| Compound | Case | Method | Remark | Harmonic frequency [cm^-1] |
|---|---|---|---|---|
| α-cristobalite SiO2(101) with 4.9 single silanols per nm² | band of the bend of CH bonded to two C and Hf (the 5th highest in wavenumber of 7 such; one mode per cell) at the reacting site after the step O-H* + Hf(MeCp)2Me(OMe) → O-Hf(MeCp)Me(OMe)* + MeCpH, 1.6 nm² cell | r²SCAN+rVV10 | such values missed their lab check in r2SCAN+rVV10; the product may have lower forms | 913 |